Computed values

ordered MnS0.5Te0.5 [P3m1]
functional: MACE-MPA-0 (machine-learned potential)
arithmetic mean of the Voigt and Reuss shear moduli: 21.68 GPa
Hill Young's modulus E_H: 53.44 GPa
Poisson's ratio from the Hill-averaged bulk and shear moduli: 0.232
speed of sound (longitudinal, polycrystalline): 3.343 km s⁻¹
transverse wave speed c_T in a polycrystalline solid: 1.974 km s⁻¹
Debye characteristic temperature from elastic data: 239.4 K

TaMnNiAl [F-43m]
functional: SevenNet-0 (machine-learned potential)
arithmetic mean of the Voigt and Reuss shear moduli: 37.80 GPa
Hill Young's modulus E_H: 106.4 GPa
C11: 227.2 GPa
C12: 174.8 GPa
C44: 48.34 GPa
Poisson's ratio from the Hill-averaged bulk and shear moduli: 0.408

LuTaO4 [I-4m2]
functional: MACE-MPA-0 (machine-learned potential)
arithmetic mean of the Voigt and Reuss shear moduli: 48.63 GPa
Hill Young's modulus E_H: 133.2 GPa
C11: 327.0 GPa
C12: 96.85 GPa
C13: 124.4 GPa
C33: 207.2 GPa

wurtzite CdTe [P6_3mc]
functional: Stillinger-Weber (force field)
arithmetic mean of the Voigt and Reuss shear moduli: 19.95 GPa
Hill Young's modulus E_H: 51.77 GPa
C11: 70.59 GPa
C12: 30.36 GPa
C13: 26.97 GPa
C33: 73.98 GPa
experiment: CdTe (F-43m): shear modulus 14.2 GPa, Young's modulus 38 GPa (polycrystal, 298 K)

GaAl2BSb4 [Pm]
functional: MACE-MPA-0+D3(BJ) (machine-learned potential)
arithmetic mean of the Voigt and Reuss shear moduli: 26.99 GPa
Hill Young's modulus E_H: 71.49 GPa
Poisson's ratio from the Hill-averaged bulk and shear moduli: 0.324
empirically estimated Vickers hardness: 4.076 GPa
speed of sound (longitudinal, polycrystalline): 4.572 km s⁻¹
transverse wave speed c_T in a polycrystalline solid: 2.332 km s⁻¹

TiNbS4 [Cmmm]
functional: MACE-MPA-0 (machine-learned potential)
remark: doubtful: the cell is unstable against strain in DFT
arithmetic mean of the Voigt and Reuss shear moduli: 37.77 GPa
Hill Young's modulus E_H: 97.70 GPa
Poisson's ratio from the Hill-averaged bulk and shear moduli: 0.293
speed of sound (longitudinal, polycrystalline): 5.902 km s⁻¹
transverse wave speed c_T in a polycrystalline solid: 3.193 km s⁻¹
Debye characteristic temperature from elastic data: 390.2 K

SnGe2O6 [C2]
functional: rigid-ion Morse (force field)
arithmetic mean of the Voigt and Reuss shear moduli: 13.48 GPa
Hill Young's modulus E_H: 27.29 GPa
Poisson's ratio from the Hill-averaged bulk and shear moduli: 0.012
speed of sound (longitudinal, polycrystalline): 2.732 km s⁻¹
transverse wave speed c_T in a polycrystalline solid: 1.920 km s⁻¹
Debye characteristic temperature from elastic data: 236.0 K

marcasite-type FeSe2
functional: PET-OMat-S+D3(BJ) (machine-learned potential)
arithmetic mean of the Voigt and Reuss shear moduli: 99.86 GPa
Hill Young's modulus E_H: 241.7 GPa

CrW3C2N2 [Fmm2]
functional: SevenNet-0 (machine-learned potential)
arithmetic mean of the Voigt and Reuss shear moduli: 78.22 GPa
Hill Young's modulus E_H: 216.7 GPa
Poisson's ratio from the Hill-averaged bulk and shear moduli: 0.385
speed of sound (longitudinal, polycrystalline): 5.572 km s⁻¹
transverse wave speed c_T in a polycrystalline solid: 2.409 km s⁻¹
Debye characteristic temperature from elastic data: 374.9 K

cubic RbZnF3
functional: SevenNet-0 (machine-learned potential)
arithmetic mean of the Voigt and Reuss shear moduli: 31.02 GPa
Hill Young's modulus E_H: 80.54 GPa
C11: 104.2 GPa
C12: 47.57 GPa
C44: 32.97 GPa
highest Γ-point phonon frequency of the simulation cell: 452.8 1/cm

V4TiCN4 [P3m1]
functional: SevenNet-l3i5 (machine-learned potential)
arithmetic mean of the Voigt and Reuss shear moduli: 154.7 GPa
Hill Young's modulus E_H: 401.1 GPa
C11: 537.1 GPa
C12: 264.1 GPa
C13: 133.0 GPa
C33: 829.5 GPa

ScTi2BiO6 [R3]
functional: SevenNet-0 (machine-learned potential)
remark: doubtful: it relaxed to a cell whose proportions differ from the given one's by over 8%
arithmetic mean of the Voigt and Reuss shear moduli: 45.30 GPa
Hill Young's modulus E_H: 122.5 GPa
C11: 215.8 GPa
C12: 125.2 GPa
C13: 102.3 GPa
C33: 168.3 GPa

zinc-blende GaP [F-43m]
functional: GFN1-xTB (tight binding)
arithmetic mean of the Voigt and Reuss shear moduli: 38.93 GPa
Hill Young's modulus E_H: 98.24 GPa
C11: 105.2 GPa
C12: 50.47 GPa
C44: 49.28 GPa
Poisson's ratio from the Hill-averaged bulk and shear moduli: 0.262
experiment: shear modulus 56.5 GPa, Young's modulus 140 GPa, C11 141.2 GPa (zincblende, single crystal, 300 K, n-type, 1-8e16 cm-3), C12 62.03 GPa (zinc blende, 300 K), C44 70.33 GPa (single crystal, 300 K), Poisson's ratio 0.31 (single crystal)

Co9PtNi2 [P4/mmm]
functional: EAM (force field)
arithmetic mean of the Voigt and Reuss shear moduli: 61.59 GPa
Hill Young's modulus E_H: 165.9 GPa
C11: 221.7 GPa
C12: 158.8 GPa
C13: 159.9 GPa
C33: 219.1 GPa

In3Ga3Al2P8 [P3m1]
functional: PET-OMat-S (machine-learned potential)
arithmetic mean of the Voigt and Reuss shear moduli: 39.05 GPa
Hill Young's modulus E_H: 98.55 GPa
C11: 122.6 GPa
C12: 45.64 GPa
C13: 34.07 GPa
C33: 148.1 GPa

Pb3SnS4 [Cmmm]
functional: PET-OMat-S (machine-learned potential)
arithmetic mean of the Voigt and Reuss shear moduli: 26.60 GPa
Hill Young's modulus E_H: 68.35 GPa
Poisson's ratio from the Hill-averaged bulk and shear moduli: 0.285
speed of sound (longitudinal, polycrystalline): 3.606 km s⁻¹
transverse wave speed c_T in a polycrystalline solid: 1.979 km s⁻¹
Debye characteristic temperature from elastic data: 220.2 K

beta-quartz SiO2
functional: rev-vdW-DF2
arithmetic mean of the Voigt and Reuss shear moduli: 48.75 GPa
Hill Young's modulus E_H: 130.0 GPa
E − E(P3121): 33.38 meV per atom
Poisson's ratio from the Hill-averaged bulk and shear moduli: 0.333
speed of sound (longitudinal, polycrystalline): 8.999 km s⁻¹
experiment: shear modulus 41.5 GPa (high quartz, high-temperature phase), Young's modulus 99.1 GPa (beta quartz), Poisson's ratio 0.194 (beta quartz), longitudinal speed of sound 6.964 km/s (β-quartz, single crystal, 1000 K, Hill average from single-crystal constants, resonance)

MgY [P-6m2]
functional: PET-OMat-S (machine-learned potential)
arithmetic mean of the Voigt and Reuss shear moduli: 15.39 GPa
Hill Young's modulus E_H: 40.41 GPa
energy per atom referenced to the CsCl-type structure: 143.0 meV per atom
Poisson's ratio from the Hill-averaged bulk and shear moduli: 0.313
speed of sound (longitudinal, polycrystalline): 4.139 km s⁻¹
transverse wave speed c_T in a polycrystalline solid: 2.159 km s⁻¹
experiment: MgY (Pm-3m): shear modulus 26.8 GPa (Voigt average from measured stiffnesses)

Na2TlIn [F-43m]
functional: PET-OMat-S (machine-learned potential)
arithmetic mean of the Voigt and Reuss shear moduli: 6.45 GPa
Hill Young's modulus E_H: 17.11 GPa
C11: 19.07 GPa
C12: 15.00 GPa
C44: 13.26 GPa
Poisson's ratio from the Hill-averaged bulk and shear moduli: 0.326

Cd3HgZn2S6 [Cm]
functional: PET-OMat-S (machine-learned potential)
arithmetic mean of the Voigt and Reuss shear moduli: 20.61 GPa
Hill Young's modulus E_H: 55.10 GPa
Poisson's ratio from the Hill-averaged bulk and shear moduli: 0.336
speed of sound (longitudinal, polycrystalline): 4.120 km s⁻¹
transverse wave speed c_T in a polycrystalline solid: 2.046 km s⁻¹
Debye characteristic temperature from elastic data: 236.4 K

Ta2WRu9 [P4/mmm]
functional: SevenNet-0 (machine-learned potential)
arithmetic mean of the Voigt and Reuss shear moduli: 42.24 GPa
Hill Young's modulus E_H: 120.7 GPa
C11: 332.7 GPa
C12: 253.2 GPa
C13: 264.1 GPa
C33: 316.3 GPa

KHfPBr2 [P-6m2]
functional: DFT (r2SCAN)
arithmetic mean of the Voigt and Reuss shear moduli: 9.42 GPa
Hill Young's modulus E_H: 26.31 GPa
C11: 62.35 GPa
C12: 59.10 GPa
C13: 17.18 GPa

FeSi-type OsSi [P213]
functional: DFT (PBE)
arithmetic mean of the Voigt and Reuss shear moduli: 78.38 GPa
Hill Young's modulus E_H: 209.3 GPa
C11: 249.2 GPa
C12: 192.9 GPa
C44: 150.9 GPa

BaPbTi2O6 [Fm-3m]
functional: MACE-MPA-0+D3(BJ) (machine-learned potential)
arithmetic mean of the Voigt and Reuss shear moduli: 100.6 GPa
Hill Young's modulus E_H: 253.9 GPa
C11: 293.4 GPa
C12: 120.0 GPa
C44: 111.1 GPa
Poisson's ratio from the Hill-averaged bulk and shear moduli: 0.262

BeSeO4 [I-4]
functional: MACE-MPA-0 (machine-learned potential)
arithmetic mean of the Voigt and Reuss shear moduli: 28.99 GPa
Hill Young's modulus E_H: 67.53 GPa
C11: 78.12 GPa
C12: -11.77 GPa
C13: 27.16 GPa
C33: 70.93 GPa

CoCu [P-6m2]
functional: MACE-MPA-0 (machine-learned potential)
arithmetic mean of the Voigt and Reuss shear moduli: 59.21 GPa
Hill Young's modulus E_H: 158.4 GPa
C11: 278.5 GPa
C12: 175.1 GPa
C13: 74.32 GPa
C33: 273.1 GPa

Co3Pd5Ni2 [P3m1]
functional: EAM (force field)
arithmetic mean of the Voigt and Reuss shear moduli: 53.49 GPa
Hill Young's modulus E_H: 145.2 GPa
C11: 258.7 GPa
C12: 152.3 GPa
C13: 112.8 GPa
C33: 254.5 GPa

In5Al2P4As3 [R3m]
functional: PET-OMat-S (machine-learned potential)
arithmetic mean of the Voigt and Reuss shear moduli: 30.75 GPa
Hill Young's modulus E_H: 78.48 GPa
C11: 103.6 GPa
C12: 37.24 GPa
C13: 32.01 GPa
C33: 116.4 GPa

NaCl
functional: revPBE
arithmetic mean of the Voigt and Reuss shear moduli: 12.54 GPa
Hill Young's modulus E_H: 31.09 GPa
C11: 37.51 GPa
C12: 11.03 GPa
C44: 12.10 GPa
experiment: shear modulus 15 GPa (halite), Young's modulus 42 GPa (single crystal, whisker, along its axis), C11 49 GPa (rock-salt, 298 K), C12 12.4 GPa (single crystal, 298 K, adiabatic), C44 12.6 GPa (single crystal, 298 K, adiabatic)

Zr3TaC4 [R-3m]
functional: PET-OMat-S (machine-learned potential)
arithmetic mean of the Voigt and Reuss shear moduli: 172.9 GPa
Hill Young's modulus E_H: 417.7 GPa
C11: 462.1 GPa
C12: 119.3 GPa
C13: 134.4 GPa
C33: 445.3 GPa

Sr2ZrSnO6 [Pmm2]
functional: SevenNet-l3i5 (machine-learned potential)
arithmetic mean of the Voigt and Reuss shear moduli: 64.41 GPa
Hill Young's modulus E_H: 166.6 GPa
Poisson's ratio from the Hill-averaged bulk and shear moduli: 0.293
speed of sound (longitudinal, polycrystalline): 6.296 km s⁻¹
transverse wave speed c_T in a polycrystalline solid: 3.405 km s⁻¹
Debye characteristic temperature from elastic data: 465.2 K

ordered GaAs0.2Sb0.8 [R3m]
functional: PET-MAD-S 1.6 (machine-learned potential)
arithmetic mean of the Voigt and Reuss shear moduli: 31.84 GPa
Hill Young's modulus E_H: 79.30 GPa
C11: 98.89 GPa
C12: 31.00 GPa
C13: 24.58 GPa
C33: 109.2 GPa